Calculated properties

* hafnon (HfSiO₄), B on the Si site adjacent to Y on the Hf site, ground-state structure at each charge state q: DFT (r2SCAN) (remark: the pair may not be bound; not checked against measurements) lowest eigenvalue of the elastic dipole tensor in charge state -2, with the Fermi level at the VBM (positive for lattice expansion) 2.4 eV, median eigenvalue of Pij for q = -2 and EF = Ev (positive = lattice expansion) 5.7 eV, most positive principal value of the elastic dipole tensor for charge state -2, Fermi level pinned at the VBM (positive for an expansive defect) 5.9 eV
* periclase (MgO), Sc on the Mg site adjacent to a missing Mg atom, ground-state structure at each charge state q: DD-r2SCAN (remark: the supercell may bias an open shell's anisotropy; not checked against measurements) lowest eigenvalue of the elastic dipole tensor in charge state +1, with the Fermi level at the VBM (positive for lattice expansion) 5.4 eV, median eigenvalue of Pij for q = +1 and EF = Ev (positive = lattice expansion) 7.6 eV, most positive principal value of the elastic dipole tensor for charge state +1, Fermi level pinned at the VBM (positive for an expansive defect) 8.5 eV
* α-Al2O3 (R-3c), C on O's site next to Y on Al's site, in its lowest form at each charge: DD-r2SCAN (remark: the supercell may bias an open shell's anisotropy; not checked against measurements) lowest principal elastic dipole moment at charge 0 (positive sign: defect expands the lattice) 22.7 eV, middle principal value of the elastic dipole tensor Pij at q = 0 (positive = expands the crystal) 30.8 eV, maximum eigenvalue of the elastic dipole tensor Pij for q = 0 (positive = expansive) 40.3 eV
* w-AlN, Be on the Al site adjacent to Zr on the Al site, ground-state structure at each charge state q: DFT (r2SCAN) (remark: not checked against measurements) lowest principal elastic dipole moment at charge 0 (positive sign: defect expands the lattice) 0.1 eV, middle principal value of the elastic dipole tensor Pij at q = 0 (positive = expands the crystal) 7.5 eV, maximum eigenvalue of the elastic dipole tensor Pij for q = 0 (positive = expansive) 8.0 eV
* Si₂N₂O (#36), B on the Si site adjacent to P on the Si site, ground-state structure at each charge state q: DFT (r2SCAN) (remark: not checked against measurements) lowest principal elastic dipole moment at charge 0 (positive sign: defect expands the lattice) -11.8 eV, middle principal value of the elastic dipole tensor Pij at q = 0 (positive = expands the crystal) -7.6 eV, maximum eigenvalue of the elastic dipole tensor Pij for q = 0 (positive = expansive) 2.6 eV
* α-quartz SiO₂ (#154), C on the O site adjacent to C on the O site, ground-state structure at each charge state q: DFT (r2SCAN) (remark: depends on the cell's size; not checked against measurements) lowest principal elastic dipole moment at charge 0 (positive sign: defect expands the lattice) -9.6 eV, middle principal value of the elastic dipole tensor Pij at q = 0 (positive = expands the crystal) 0.7 eV, maximum eigenvalue of the elastic dipole tensor Pij for q = 0 (positive = expansive) 2.4 eV
* rutile SnO₂ (#136), vanadium interstitial, at the global minimum of its migration energy profile: hybrid DFT (HSE06) (remark: the supercell may bias an open shell's anisotropy; not checked against measurements) lowest eigenvalue of the elastic dipole tensor in charge state +4, with the Fermi level at the VBM (positive for lattice expansion) 11.3 eV, median eigenvalue of Pij for q = +4 and EF = Ev (positive = lattice expansion) 11.4 eV, most positive principal value of the elastic dipole tensor for charge state +4, Fermi level pinned at the VBM (positive for an expansive defect) 21.0 eV
* alpha-quartz GeO₂, Hf on the Ge site adjacent to a missing O atom, ground-state structure at each charge state q: DD-r2SCAN (remark: not checked against measurements) lowest eigenvalue of the elastic dipole tensor in charge state +2, with the Fermi level at the VBM (positive for lattice expansion) -4.1 eV, median eigenvalue of Pij for q = +2 and EF = Ev (positive = lattice expansion) 0.3 eV, most positive principal value of the elastic dipole tensor for charge state +2, Fermi level pinned at the VBM (positive for an expansive defect) 10.0 eV
* wurtzite GaN, Mg on the Ga site adjacent to P on the N site, ground-state structure at each charge state q: DD-r2SCAN (remark: not checked against measurements) lowest principal elastic dipole moment at charge 0 (positive sign: defect expands the lattice) 12.8 eV, middle principal value of the elastic dipole tensor Pij at q = 0 (positive = expands the crystal) 25.2 eV, maximum eigenvalue of the elastic dipole tensor Pij for q = 0 (positive = expansive) 25.2 eV
* zincblende BN, O on the N site adjacent to Si on the B site, ground-state structure at each charge state q: hybrid DFT (HSE06) (remark: not checked against measurements) lowest principal elastic dipole moment at charge 0 (positive sign: defect expands the lattice) 4.2 eV, middle principal value of the elastic dipole tensor Pij at q = 0 (positive = expands the crystal) 21.4 eV, maximum eigenvalue of the elastic dipole tensor Pij for q = 0 (positive = expansive) 42.2 eV
* HfZrO4 (Pc), Ga on Hf's site next to Ta on Hf's site, an ordered alloy, in its lowest form at each charge: hybrid DFT (HSE06) (remark: not checked against measurements) lowest principal elastic dipole moment at charge 0 (positive sign: defect expands the lattice) -9.5 eV, middle principal value of the elastic dipole tensor Pij at q = 0 (positive = expands the crystal) -8.5 eV, maximum eigenvalue of the elastic dipole tensor Pij for q = 0 (positive = expansive) 0.3 eV
* diamond cubic Si (#227), substitutional As adjacent to substitutional Te, ground-state structure at each charge state q: DD-r2SCAN lowest eigenvalue of the elastic dipole tensor in charge state +1, with the Fermi level at the VBM (positive for lattice expansion) 6.8 eV, median eigenvalue of Pij for q = +1 and EF = Ev (positive = lattice expansion) 6.8 eV, most positive principal value of the elastic dipole tensor for charge state +1, Fermi level pinned at the VBM (positive for an expansive defect) 14.9 eV
* baddeleyite (ZrO₂), N on the O site adjacent to Nb on the Zr site, ground-state structure at each charge state q: DFT (r2SCAN) (remark: the supercell may bias an open shell's anisotropy; not checked against measurements) lowest eigenvalue of the elastic dipole tensor in charge state -1, with the Fermi level at the VBM (positive for lattice expansion) -2.4 eV, median eigenvalue of Pij for q = -1 and EF = Ev (positive = lattice expansion) 0.0 eV, most positive principal value of the elastic dipole tensor for charge state -1, Fermi level pinned at the VBM (positive for an expansive defect) 3.5 eV
* bixbyite Sc₂O₃, Zr on the Sc site adjacent to a missing Sc atom, ground-state structure at each charge state q: hybrid DFT (HSE06) (remark: not checked against measurements) lowest eigenvalue of the elastic dipole tensor in charge state -2, with the Fermi level at the VBM (positive for lattice expansion) 7.5 eV, median eigenvalue of Pij for q = -2 and EF = Ev (positive = lattice expansion) 8.4 eV, most positive principal value of the elastic dipole tensor for charge state -2, Fermi level pinned at the VBM (positive for an expansive defect) 15.8 eV
* zincblende InP, Sn on the In site adjacent to the H interstitial, ground-state structure at each charge state q: DD-r2SCAN lowest principal elastic dipole moment at charge 0 (positive sign: defect expands the lattice) 2.0 eV, middle principal value of the elastic dipole tensor Pij at q = 0 (positive = expands the crystal) 2.0 eV, maximum eigenvalue of the elastic dipole tensor Pij for q = 0 (positive = expansive) 8.3 eV
* 4H-SiC (P63mc), S on C's site next to Ti on Si's site, in its lowest form at each charge: DD-r2SCAN (remark: not checked against measurements) lowest eigenvalue of the elastic dipole tensor in charge state +2, with the Fermi level at the VBM (positive for lattice expansion) 1.9 eV, median eigenvalue of Pij for q = +2 and EF = Ev (positive = lattice expansion) 28.5 eV, most positive principal value of the elastic dipole tensor for charge state +2, Fermi level pinned at the VBM (positive for an expansive defect) 28.5 eV
* C (Fd-3m), interstitial Mo, in the lowest form on its migration path: DFT (r2SCAN) (remark: this method missed its lab check) lowest principal elastic dipole moment at charge 0 (positive sign: defect expands the lattice) 39.1 eV, middle principal value of the elastic dipole tensor Pij at q = 0 (positive = expands the crystal) 56.2 eV, maximum eigenvalue of the elastic dipole tensor Pij for q = 0 (positive = expansive) 100.5 eV
* beta-Ga2O3 (C2/m), Zn on Ga's site next to interstitial Li, in its lowest form at each charge: DD-r2SCAN (remark: not checked against measurements) lowest principal elastic dipole moment at charge 0 (positive sign: defect expands the lattice) 4.2 eV, middle principal value of the elastic dipole tensor Pij at q = 0 (positive = expands the crystal) 8.7 eV, maximum eigenvalue of the elastic dipole tensor Pij for q = 0 (positive = expansive) 15.9 eV
* cubic GaAs, Nb on the Ga site, ground-state structure at each charge state q: DD-r2SCAN lowest eigenvalue of the elastic dipole tensor in charge state +1, with the Fermi level at the VBM (positive for lattice expansion) 3.9 eV, median eigenvalue of Pij for q = +1 and EF = Ev (positive = lattice expansion) 3.9 eV, most positive principal value of the elastic dipole tensor for charge state +1, Fermi level pinned at the VBM (positive for an expansive defect) 5.5 eV
* CaF2 (Fm-3m), interstitial Br, in the lowest form on its migration path: DFT (r2SCAN) (remark: not checked against measurements) lowest eigenvalue of the elastic dipole tensor in charge state +1, with the Fermi level at the VBM (positive for lattice expansion) 9.8 eV, median eigenvalue of Pij for q = +1 and EF = Ev (positive = lattice expansion) 22.2 eV, most positive principal value of the elastic dipole tensor for charge state +1, Fermi level pinned at the VBM (positive for an expansive defect) 24.5 eV
* monoclinic HfO₂, Sn on the Hf site adjacent to the N interstitial, ground-state structure at each charge state q: hybrid DFT (HSE06) (remark: the supercell may bias an open shell's anisotropy; not checked against measurements) lowest principal elastic dipole moment at charge 0 (positive sign: defect expands the lattice) -3.7 eV, middle principal value of the elastic dipole tensor Pij at q = 0 (positive = expands the crystal) 9.3 eV, maximum eigenvalue of the elastic dipole tensor Pij for q = 0 (positive = expansive) 14.5 eV
* alpha-Ta, Ti-vacancy complex, at the global minimum of its migration energy profile: RPBE (remark: a rival form or path lies close; the same calculation in PBEsol missed its lab check) minimum principal component of the elastic dipole tensor (positive = expansive) -11.1 eV, median of the three elastic dipole tensor eigenvalues (positive when the crystal tends to expand) -9.9 eV, largest principal value of the elastic dipole tensor (positive for lattice expansion) -9.9 eV
* cubic Y₂O₃ (#206), Al on the Y site adjacent to Hf on the Y site, ground-state structure at each charge state q: hybrid DFT (HSE06) (remark: not checked against measurements) lowest eigenvalue of the elastic dipole tensor in charge state +1, with the Fermi level at the VBM (positive for lattice expansion) -24.7 eV, median eigenvalue of Pij for q = +1 and EF = Ev (positive = lattice expansion) -12.1 eV, most positive principal value of the elastic dipole tensor for charge state +1, Fermi level pinned at the VBM (positive for an expansive defect) -7.9 eV
* CuAu-type In₀.₅Ga₀.₅As, Be on the Ga site adjacent to Si on the In site, ordered alloy, lowest-energy configuration for each charge state: DFT (r2SCAN) (remark: not checked against measurements) lowest principal elastic dipole moment at charge 0 (positive sign: defect expands the lattice) -12.2 eV, middle principal value of the elastic dipole tensor Pij at q = 0 (positive = expands the crystal) -10.8 eV, maximum eigenvalue of the elastic dipole tensor Pij for q = 0 (positive = expansive) -10.7 eV
* bixbyite In₂O₃ (#206), Sc on the In site adjacent to a missing In atom, at the global minimum of its migration energy profile: DFT (r2SCAN) (remark: a rival form or path lies close; not checked against measurements) lowest eigenvalue of the elastic dipole tensor in charge state -3, with the Fermi level at the VBM (positive for lattice expansion) 3.1 eV, median eigenvalue of Pij for q = -3 and EF = Ev (positive = lattice expansion) 4.6 eV, most positive principal value of the elastic dipole tensor for charge state -3, Fermi level pinned at the VBM (positive for an expansive defect) 10.3 eV